DFT results

Crystal	Space group	Case	Theory	Frequency below which heat is carried (50%) [cm-1]	Frequency below which heat is carried (90%) [cm-1]
CdCuF4	No. 140	at a temperature of 300 K	r2SCAN	51	212
NbMnMg2O6	No. 1	at a temperature of 600 K	r²SCAN+U	83	254
IrNiSbO6	No. 102	at a temperature of 600 K	r²SCAN+U	80	159
RhYF6	No. 148	at a temperature of 600 K	r2SCAN	43	193
MnK2S2	No. 72	at a temperature of 300 K	r²SCAN+rVV10	48	121
Ba2SnSb2	Cmc21	at 600 K	r²SCAN+rVV10	29	72
CrAsTe	No. 198	at a temperature of 600 K	r2SCAN	60	89
RuY6O12	No. 148	at a temperature of 300 K	r2SCAN	59	180
half-Heusler ZrIrAs	F-43m	at 300 K	r2SCAN	66	145
cubic GaSb	-	at a temperature of 600 K	r²SCAN+rVV10	39	84
LaOSe	Cmce	at 300 K	r2SCAN	54	302
FeNa3S3	No. 14	at a temperature of 300 K	r2SCAN	39	123